We ran r²SCAN+U on WIn₆MgO₁₂ [P-1] (remark: without LO-TO splitting) and found that its top zone-centre optical mode is 696 cm^-1.